Calculated properties

Task: estimate the PBEsol result for In2Ta3HSe6 in P63/mcm.
Answer: volume per atom 21.5 A^3/atom

Task: estimate the r2SCAN+rVV10 result for Ni2Se3 in P-31c.
Answer: volume per atom 17.2 A^3/atom

Q: What does r2SCAN+U give for LuBi3O6 in C222?
A: The volume per atom is 16.7 A^3/atom.

Task: estimate the r2SCAN result for ErCuO2 in P63/mmc.
Answer: volume per atom 14.8 A^3/atom

Task: estimate the r2SCAN result for LaCeO2 in P-6m2.
Answer: volume per atom 19.7 A^3/atom

Q: What does r2SCAN give for Pd2AuAl in I4/mmm?
A: The volume per atom is 15.2 A^3/atom.

Q: What does r2SCAN give for NaCo2ThN2 in P42/nnm?
A: The volume per atom is 14.9 A^3/atom.

Q: What does r2SCAN give for KTi4As3O2 in P4/mmm?
A: The volume per atom is 18.0 A^3/atom.

Task: estimate the r2SCAN result for NaYSn in P-62m.
Answer: volume per atom 27.3 A^3/atom

Q: What does r2SCAN+rVV10 give for SrCd2As2 in P-3m1?
A: The volume per atom is 25.4 A^3/atom.

Task: estimate the r2SCAN+rVV10 result for ZnTcO3F3 in R3.
Answer: volume per atom 12.0 A^3/atom

Q: What does r2SCAN give for Yb2PaN3 in C2/m?
A: The volume per atom is 14.6 A^3/atom.

Q: What does r2SCAN give for Li16Zn8Al16Se37S2 in P1?
A: The volume per atom is 23.0 A^3/atom.

Task: estimate the r2SCAN result for Sr6Mn2TiGe3O18 in P3m1.
Answer: volume per atom 11.1 A^3/atom

Task: estimate the HSE06 result for RbK2Tl2In2I7 in I4/mmm.
Answer: volume per atom 45.6 A^3/atom

Q: What does r2SCAN+rVV10 give for Ca9Sn7Se16 in Pm-3n?
A: The volume per atom is 26.5 A^3/atom.